DFT results

compound & space group & case & functional & remark & result \\
\hline
ScYIr4 & F-43m & - & DFT-LDA & - & DOS near E$_{F}$ (about ±0.2 eV) 0.702 states/eV per atom \\
Ta$_{2}$ZnAl & Amm2, no. 38 & +3% biaxial strain in (001), no Poisson relaxation & rev-vdW-DF2 & - & DOS near E$_{F}$ (about ±0.2 eV) 0.503 states/eV per atom; average Fermi velocity 3.752 10⁵ m/s \\
VMoSi$_{4}$C$_{6}$ & P3m1, no. 156 & - & HISS & - & volume 10.7 Å³/atom \\
PtAu2 & C2/m & +1.2% uniaxial strain along [100] & HSE06 hybrid DFT & - & calculated electronic band gap 0.00 eV \\
TaMo$_{7}$ & P4/mmm, no. 123 & - & MACE-MPA-0 (machine-learned potential) & - & second-order elastic constant C$_{44}$ 84.43 GPa; Poisson's ratio ν$_{H}$ in the Hill approximation 0.342; longitudinal wave velocity of the polycrystalline aggregate 6.406 km s⁻¹; transverse sound velocity v$_{t}$ of the polycrystalline aggregate 3.139 km s⁻¹; Debye characteristic temperature from elastic data 416.8 K \\
MgBe$_{2}$ZnS$_{4}$ & P$\bar{4}$2m, no. 111 & (001) plane strained biaxially by +2% & DFT-LDA & - & volume 17.1 Å³/atom \\
CoNiP & P4/nmm, no. 129 & - & N12 & - & second-order elastic constant C$_{33}$ 481.1 GPa; second-order elastic constant C$_{44}$ 69.30 GPa; Poisson's ratio ν$_{H}$ in the Hill approximation 0.340; longitudinal wave velocity of the polycrystalline aggregate 6.865 km s⁻¹; transverse sound velocity v$_{t}$ of the polycrystalline aggregate 3.380 km s⁻¹; Debye characteristic temperature from elastic data 513.0 K \\
ordered Sr$_{0.5}$Ca$_{0.5}$S & R$\bar{3}$m, no. 166 & (10$\bar{1}$0) plane strained biaxially by +1% & r2SCAN meta-GGA & - & volume 25.7 Å³/atom \\
Pb$_{4}$SeS$_{2}$Te & Pmmm, no. 47 & - & r2SCAN meta-GGA & - & calculated E$_{g}$^dir 0.427 eV \\
Y5SbP4 & Immm & - & HSE12s & - & calculated electronic band gap 0.00 eV \\
Be$_{3}$Zn$_{3}$S$_{5}$Se & P3m1, no. 156 & (0001) plane strained biaxially by +1% & DFT (PBEsol) & without LO-TO splitting & ω$_{max}$(Γ) 619 cm-1 \\
NiCo$_{3}$GeSi$_{3}$ & R3, no. 146 & - & N12 & - & calculated electronic band gap 0.00 eV \\
W$_{2}$MoS$_{4}$Se$_{2}$ & P$\bar{6}$m2, no. 187 & - & HSE06+D3(BJ) & - & calculated E$_{g}$^dir 1.857 eV \\
Ag3PdNi & P2/m & - & HSE06 hybrid DFT & doubtful & volume 16.1 Å³/atom \\
Be$_{2}$CdHgTe$_{4}$ & I$\bar{4}$, no. 82 & - & HSE06 hybrid DFT & - & E$_{f}$ -0.44 eV atom⁻¹ \\
Li2ZnGeTe4 & I-42m & - & TASK & - & calculated electronic band gap 1.23 eV \\